Task: estimate the r2SCAN ΔSCF result for Cu on Hf's site in HfSiO4 (I41/amd) (charge -3, atom: Si with 4 O at 1.59 to 1.65 Å, 3.0 Å from the defect) (remark: such values missed their lab check; the frozen core may make Si's shifts 10 to 20% too large).
Answer: Si 2p binding energy shift with respect to the pristine bulk -1.34 eV, Si 2p BE shift due to initial-state effects, relative to the perfect lattice -1.33 eV and core-hole screening component of the silicon 2p XPS chemical shift vs. the defect-free crystal -0.01 eV

Q: What does r2SCAN ΔSCF on HSE06 geometries give for a Si atom (bonded to 1 H at 1.49 Å and 4 O at 1.67 to 1.75 Å; bonded to the added H; 3.5 Å into the amorphous SiO2 from the interface) at interstitial H (charge -1; 3.5 Å into the amorphous SiO2 from the interface) in a stack of 4H-SiC(11-20) surface covered with nitrided SiO2 (remark: atoms' shifts narrowly missed their lab check; one small model of the interface; the frozen core made Si's shifts 12% too large in test molecules)?
A: The Si 2p core-level shift relative to the same atom in the defect-free structure is -2.26 eV.